Computed values

Compound	Symmetry	Functional	Plasma energy [eV]	Root mean square (RMS) electron velocity on the Fermi surface [×10⁵ m/s]	Interconnect figure of merit ρλ [×10⁻¹⁶ Ω m²]	Minimum unscreened plasma frequency [eV]	Maximum plasma frequency [eV]	Product of bulk resistivity and mean free path (ρ0λ) along the optimal axis [×10⁻¹⁶ Ω m²]
Ba₃Zn₂Bi₄	C2/m, #12	r2SCAN+rVV10	1.61	4.52	92.5	0.55	2.12	56.8
Zr3Bi2Sb	Cmcm	r2SCAN+rVV10	2.34	3.03	29.3	2.18	2.46	26.7
copper gallium diselenide	P3m1, #156	r²SCAN	1.09	2.64	127	0.87	1.18	107
CaAu3Ga2	P63/mmc	r²SCAN	6.30	10.2	13.0	5.37	6.72	11.7